{"formula": "second TS of Hf-O bond breaking in the Hf-silicate model cluster Hf(OSiH3)2(OH)-OSiH3 by HCl in aqueous solution", "case": "3 further explicit waters, etchant at 1 mol/L, its parts already together, a path on which the metal first binds the new group; at this point: 2 H transfers", "xc": "B3LYP-D4/C-PCM", "Hf–O distance to the leaving group [Å]": 2.198, "absolute value of the imaginary frequency [cm⁻¹]": 572}